First-principles data

formula  symmetry  system  method  result
ordered Hg$_{0.25}$Zn$_{0.75}$S$_{0.5}$Se$_{0.5}$  Amm2, No. 38  under biaxial strain of +1% in the (010) plane  DFT (PBEsol)  electron effective mass m* 0.07 m_0
B$_{2}$NP  Cm, No. 8  -  SevenNet-0+D3(BJ) (machine-learned potential)  bulk modulus B$_{0}$ 153 GPa